DFT results

Task: estimate the r2SCAN meta-GGA result for V2CN (P4/mmm, No. 123).
Answer: volume 8.8 Å3/atom

Q: What does PBE+D3(BJ) give for Bi2OSBr2 (P-4m2) (remark: doubtful)?
A: The directionally averaged hole effective mass (harmonic mean) is 0.735 m₀.